Simulation summary

1. MgAg2TeSe4 (space group Imma), (110) surface, 8.3 Å film: DFT (r2SCAN) density of states within about 0.2 eV of the Fermi energy 0.262 states/eV per atom
2. TiMo3S2Te6 (space group P3m1), Te-site As (site 1 of 6), 1 in 24: MACE-MPA-0 (machine-learned potential) (remark: doubtful: it includes the strain energy of another functional's geometry) energy of substitution 0.39 eV
3. Ca3Zn2Ge4 (space group C2/m): PET-OMAD-S (machine-learned potential) V/N 20.6 Å^3/atom
4. PtAl4Ge (space group P4/mmm), (1 0 1) surface plane, 6.9 Å film: HISS+SOC calculated energy gap 0.00 eV
5. YIrSi (space group Pnma), neutral Ir-on-Y antisite, 24-atom cell: hybrid DFT (HSE06) density of states within about 0.4 eV of the Fermi energy 0.197 states/eV per atom
6. Ta3Nb3Pt2 (space group R32), (10-10) surface, 4.2 Å film: DFT (r2SCAN) calculated energy gap 0.00 eV
7. Ba2MgAg7 (space group P-4m2), neutral Mg-on-Ba antisite, 30-atom cell, from the pure elements: SOGGA (remark: doubtful: it includes the strain energy of another functional's geometry) energy of formation 1.78 eV
8. Co2Ni (space group I4/mmm), (1 1 0) surface plane, 6.9 Å film: MEAM (force field) surface energy 1.98 J/m^2
9. ilmenite NiTiO3, Ti-site W, 1 in 8: DFT (r2SCAN) (remark: not the ground state; doubtful) energy of substitution 4.47 eV
10. TiNb3Al6Pt6 (space group Pmm2): DFT (PBEsol) V/N 15.4 Å^3/atom
11. Ag2HgSiS2Se2 (space group C2), Se-site Te, 1 in 8: WC (remark: doubtful: it includes the strain energy of another functional's geometry) energy of substitution 0.50 eV
12. Zr4Nb2C3N3 (space group C2/m), Zr-site Hf, 1 in 12: HSE03 density of states within about 0.4 eV of the Fermi energy 0.221 states/eV per atom
13. CaMnNiP2 (space group I-4m2), (1 0 0) surface plane, 3.8 Å film: hybrid DFT (HSE06) calculated energy gap 0.00 eV
14. ZrNi4P2 (space group P4_2/mnm), Zr-site Nb, 1 in 4: DFT (r2SCAN) energy of substitution 1.35 eV
15. Ba2HfS2Se2 (space group I4/mmm), (100) surface, 4.9 Å film: DFT (r2SCAN) calculated energy gap 2.17 eV
16. Fe5CoGe6 (space group P2/m), neutral missing Ge atom (next to 2 Co and 4 Fe), 24-atom cell: hybrid DFT (HSE06) density of states within about 0.4 eV of the Fermi energy 0.324 states/eV per atom, spin polarization around the Fermi energy 2.41 %, M_tot per cell 28.94 Bohr magnetons, largest atomic spin magnetic moment 2.920 Bohr magnetons